Calculated properties

Cs2SN2 (space group R-3m)
functional: HSE06 hybrid DFT
density ρ: 3.613 g cm⁻³
mean nearest-neighbour distance: 2.461 angstrom
a: 5.866 angstrom
c-axis lattice parameter: 15.08 angstrom
⟨d_NN⟩ (S site, 14-fold coordination): 3.764 angstrom

Pb7Ge9 (space group P3m1)
functional: r2SCAN meta-GGA
density ρ: 7.138 g cm⁻³
mean nearest-neighbour distance: 2.641 angstrom
a: 4.385 angstrom
c-axis lattice parameter: 29.39 angstrom
⟨d_NN⟩ (Pb site, 4-fold coordination): 2.784 angstrom